DFT results

When Rh3Zn2In in P4/mmm, #123 is calculated with PET-OMat-S (machine-learned potential), the isotropic shear modulus μ (Hill approximation) is 69.82 GPa, the Young's modulus (Voigt–Reuss–Hill average) is 182.6 GPa, the c11 is 222.6 GPa, the c12 is 123.9 GPa, the c13 is 123.9 GPa and the c33 is 237.0 GPa.

We ran HSE06 on NbCo2Zn in Fm-3m, #225 ((001) biaxial strain, ε = +2.4%) (remark: doubtful; without LO-TO splitting) and found that its highest optical phonon frequency at Γ is 229 cm-1.